Calculated properties

CsBa2TaO5 (space group Immm) was studied in PBEsol, where its aggregate shear-wave velocity V_S equals 2.400 km/s and its Debye characteristic temperature from elastic data equals 305.9 K.
FeRuGa6 (space group Pmn2_1) was studied in PBEsol, where its aggregate shear-wave velocity V_S equals 3.095 km/s and its Debye characteristic temperature from elastic data equals 403.1 K.